First-principles data

Crystal	Space group	System	Theory	Remark	Result	lab value
Mg2ZnN2	I4/mmm	-	r²SCAN	-	largest principal value of the r2SCAN BTE lattice thermal conductivity tensor at 300 K 21.00 W m⁻¹ K⁻¹	-
rhombohedral NiCoSi4	R-3m, no. 166	-	r²SCAN	-	G 88 GPa; elastic modulus (E) 228 GPa	-
tetragonal NbTi4N4	I4/m, no. 87	-	r²SCAN, for the best-conducting or the mean polarisation	above a zero of ε1 at 4.08 eV that is too damped to count	energy of the lowest-lying plasmon mode for the most conducting or the mean polarization 15.91 eV	-
calcite-type manganese carbonate	-	-	r²SCAN+U	-	G 47 GPa; elastic modulus (E) 124 GPa	-
SmCuSb2	P4/nmm	(113) surface	PBEsol	-	work function 4.2 eV	-
tetragonal BeCu2GeSe4	I-4, no. 82	-	r²SCAN with independent particles and HSE06's gap	-	polarization-dependent absorption edge shift 0.15 eV; ion-clamped dielectric constant within the independent-particle approximation (IPA) 8.47	-
chalcopyrite copper aluminum ditelluride	-	gap: HSE06, wavelength: 1550, thickness: 500	r²SCAN with independent particles and HSE06's gap, at long wavelengths	-	n(0) (IPA) 2.812; independent-particle birefringence Δn in the long-wavelength limit 0.014	refractive index = 3.3 (chalcopyrite)
Zr2TiN	Immm	-	r²SCAN	-	crystal density 5.99 g/cc; energy above the lowest-energy combination of other phases 31 meV/atom; cohesion energy 6.24 eV/atom; density of states at the Fermi level 0.60 per eV per atom	-